A C atom (in C4F5; bonded to F and C, and to O of the surface) of reacted hexafluorobutadiene (split into F (on Ga) and C4F5 (on Ga and O)) on adsorbate-free β-Ga₂O₃(010) (coverage 0.73 per nm²) was studied in r²SCAN+rVV10 (remark: the surface is metastable, as it has a lower form; other products may be lower), where its bond length d(C-F) equals 1.30 Å, its C-C bond distance equals 1.49 Å, its C–O(surf) bond length equals 1.22 Å and its z coordinate relative to the highest non-hydrogen atom of the slab without adsorbate equals 1.1 Å.